First-principles data

Q: What does transition-state theory on HSE06-D3(BJ)//r²SCAN+rVV10 (no better than guessing on published processes) give for the initial uptake of trichloro(cyclopentadienyl)hafnium with no inhibitor on native molybdenum oxide, modeled as amorphous MoO₃ with 4.1 OH groups per nm², compared with amorphous SiO₂ with 4.1 OH groups per nm² (precursor partial pressure 10 Pa) (remark: r2SCAN+rVV10 missed its lab check on sticking probabilities; first steps on ideal surfaces, not a film's selectivity; one patch of a glass that a learned potential made; the limits are for a further step that takes 1 s or no time; the slab has a lower form; this approach missed its lab check on selectivity; uptake on SiO2 may be too low)?
A: The lower limit of log10 of the uptake rate on oxidised Mo over that on SiO2 (150 °C) is -3.2, the lower limit of log10 of the uptake rate on oxidised Mo over that on SiO2 (250 °C) is -2.1, the lower limit of log10 of the uptake rate on oxidised Mo over that on SiO2 (350 °C) is -1.3, the upper limit of log10 of the uptake rate on oxidised Mo over that on SiO2 (150 °C) is 0.3, the upper limit of log10 of the uptake rate on oxidised Mo over that on SiO2 (250 °C) is 0.8 and the upper limit of log10 of the uptake rate on oxidised Mo over that on SiO2 (350 °C) is 0.9.